DFT results

[rev-vdW-DF2] IrGe4 (space group P3121), Bi substituting for Ir, 1 in 6: electronic density of states near the Fermi level (within about 0.4 eV) = 0.301 states/eV per atom
[DFT (PBEsol)] Hf3CrAl2C2 (space group #156), neutral N(i) defect, 32-atom host supercell: electronic density of states near the Fermi level (within about 0.4 eV) = 0.443 states/eV per atom, total magnetic moment per cell = 0.000 μ_B, largest on-site spin moment = 0.000 μ_B
[DFT (PBEsol)] Au12Ge (space group #204): ΔHf = 0.06 eV/atom
[DFT (PBEsol)] In3Ga2As4Sb (010) surface (space group #8), 6.4 Å thick: surface energy per unit area = 0.58 J/m²
[HSE06 hybrid DFT] TiTaAl4 (010) surface (space group #63), 12.2 Å thick (remark: doubtful): electronic density of states near the Fermi level (within about 0.2 eV) = 0.296 states/eV per atom
[r2SCAN meta-GGA] Sn4OF6 (001) surface (space group #19), 8.0 Å thick: calculated band gap = 3.99 eV
[DFT (PBEsol)] In4SbSe3 (space group I4/mmm): electronic density of states near the Fermi level (within about 0.4 eV) = 0.330 states/eV per atom
[HSE06 hybrid DFT] CuO2Br (11-20) surface (space group #166), 4.7 Å thick: electronic density of states near the Fermi level (within about 0.2 eV) = 0.130 states/eV per atom, near-EF spin polarization = 90.72 %, largest on-site spin moment = 0.950 μ_B